Computed values

compound & space group & method & calculated absorption onset relative to the band gap [eV] & direct absorption onset at α = 10 μm⁻¹ [eV] & absorption coefficient at 589 nm from direct transitions [per μm] & photovoltaic efficiency limit of a 0.5 μm film from direct optical transitions [%] \\
\hline
Th$_3$CrN$_6$ & Cmc2$_1$ & r²SCAN shifted to the HSE06 gap & 0.14 & 2.89 & 0.00 & 8.2 \\
TaKCs$_2$Po$_4$ & I$\bar{4}$2m & r²SCAN shifted to the HSE06 gap + SOC & 0.04 & 2.04 & 12 & 32.0 \\
Hg$_2$BiCsS$_4$ & I222 & r²SCAN shifted to the HSE06 gap + SOC & 0.08 & 2.16 & 8.3 & 24.6 \\
Li$_2$FrAs & Pmmn & r²SCAN+rVV10 shifted to the HSE06 gap & 0.55 & 2.10 & 10 & 20.4 \\
BaZn2As2 & Fddd & r²SCAN+rVV10 shifted to the HSE06 gap & 0.92 & 1.98 & 19 & 13.7 \\
AgCaAs & Pnma & r²SCAN shifted to the HSE06 gap & 0.07 & 1.87 & 17 & 9.4 \\
Bi$_3$Se$_2$S$_2$Cl & C2/m & r²SCAN+rVV10 shifted to the HSE06 gap & 0.60 & 1.75 & 14 & 16.0 \\
2H-chromium diselenide & - & r²SCAN+rVV10 shifted to the HSE06 gap & 0.34 & 0.78 & 23 & 7.2 \\